DFT results

Ti-Mo-Mn compound TiMo2Mn (F-43m, No. 216) / DFT (PBEsol) / near-Fermi-level density of states (DOS, window half-width ≈ 0.2 eV) 0.702 states/eV per atom / average band velocity magnitude at E_F 4.153 10⁵ m/s
MoNb2AlC3 (R3m) / r2SCAN meta-GGA / near-Fermi-level density of states (DOS, window half-width ≈ 0.2 eV) 0.326 states/eV per atom
ZrIrPb (P-62m) / r2SCAN+SOC / near-Fermi-level density of states (DOS, window half-width ≈ 0.2 eV) 0.205 states/eV per atom
Mg-Ir-Ga compound Mg2Ir3Ga (R-3m, No. 166) / AM05 / near-Fermi-level density of states (DOS, window half-width ≈ 0.2 eV) 0.934 states/eV per atom
Ti-Nb-Co-Al compound TiNbCo5Al (Pmm2, No. 25) / rSCAN / near-Fermi-level density of states (DOS, window half-width ≈ 0.2 eV) 0.729 states/eV per atom
ThCuPO (P4/nmm, No. 129), (110) in-plane biaxial strain of +1% / DFT (PBEsol) / near-Fermi-level density of states (DOS, window half-width ≈ 0.2 eV) 0.057 states/eV per atom / E_strained − E_unstrained 2.320 meV/atom / direction-averaged in-plane stress σ_ip (positive for tension) 2.529 GPa
Ti-Cd-Sn compound Ti6CdSn (Pmm2, No. 25), with the lattice vectors of Ti6InSn / DFT (PBEsol) / near-Fermi-level density of states (DOS, window half-width ≈ 0.2 eV) 0.983 states/eV per atom
CoAgAl2 (Fm-3m), at 7.5 GPa / r2SCAN meta-GGA / near-Fermi-level density of states (DOS, window half-width ≈ 0.2 eV) 0.535 states/eV per atom / average band velocity magnitude at E_F 5.515 10⁵ m/s